Formula & System & Functional & Al-N Wiberg bond order (bond to the leaving group) & Intrinsic atomic orbital charge on the central Al [e] & Intrinsic atomic orbital charge on the leaving N [e] & Al-O Wiberg bond order (forming bond) \\
\hline
the first transition state in the aqueous cleavage of the Al-N bond of AlCl2(H2O)-NH2 (a cluster model of AlN) by H3PO4 & 3 further explicit waters, etchant at 1 mol/L, a path on which the metal first binds the new group; at this point: Al-O forms & ωB97M-V/SMD//B3LYP-D4 & 0.40 & 1.23 & -0.82 & 0.06 \\